Calculated properties

compound & symmetry & functional & remark & alloy formation enthalpy from the P$\bar{1}$ parent compounds CsHg and RbHg [meV atom⁻¹] \\
\hline
CsRbHg2 & P-1 & HSE12s+SOC & doubtful: it includes the strain energy of another functional's geometry & 4.561 \\
ordered Cs$_{0.25}$Rb$_{0.75}$Hg & P1, triclinic & HSE12s+SOC & doubtful: it includes the strain energy of another functional's geometry & 3.377 \\